First-principles data

HSE06 gives a neutral Cr vacancy (site 2 of 2) in MoCrC2 (space group P-3m1) (32-atom cell) a density of electronic states g(E) within roughly 0.4 eV on either side of the Fermi level of 0.365 states/eV per atom.